SiC (P6₃mc), N_i at the 90° C-core Shockley partial in the basal plane, 4H polytype, Burgers vector 1/3⟨1-100⟩, line along ⟨11-20⟩, glide plane (0001), core structure: glide set, with the double-period reconstruction, one defect per 12.3 Å of line; HSE06 on r²SCAN geometries (remark: not checked against measurements); lowest-formation-energy charge state in the dislocation core, EF at midgap: 0.00 e; ground-state charge of the defect in bulk material away from the dislocation, EF at the middle of the band gap: 0.00 e; charge transition level ε(+1/0) at the dislocation core, relative to the bulk VBM: 1.38 eV; charge transition level ε(0/-1) at the dislocation core, relative to the bulk VBM: 2.42 eV; charge transition level ε(+3/+1) in the bulk, relative to the VBM: 0.67 eV; charge transition level ε(+1/0) in the bulk, relative to the VBM: 0.96 eV
Si (Fd3̄m), interstitial potassium atom at a 90° Shockley partial dislocation, Burgers vector 1/6⟨112⟩, line along ⟨110⟩, glide plane (111), core structure: glide set, with the single-period reconstruction, one defect per 15.4 Å of line; HSE06 on r²SCAN geometries (remark: not checked against measurements); lowest-formation-energy charge state in the dislocation core, EF at midgap: 1 e; ground-state charge of the defect in bulk material away from the dislocation, EF at the middle of the band gap: 1 e; charge transition level ε(+1/-1) in the bulk, relative to the VBM: 0.87 eV
GaAs (F4̄3m), P replacing As at a full screw dislocation, Burgers vector 1/2⟨110⟩, line along ⟨110⟩, core structure: glide set, reconstructed with a double period, one defect per 16.0 Å of line; HSE06 on r²SCAN geometries (remark: not checked against measurements); lowest-formation-energy charge state in the dislocation core, EF at midgap: 0.00 e; ground-state charge of the defect in bulk material away from the dislocation, EF at the middle of the band gap: 0.00 e; charge transition level ε(0/-1) at the dislocation core, relative to the bulk VBM: 1.10 eV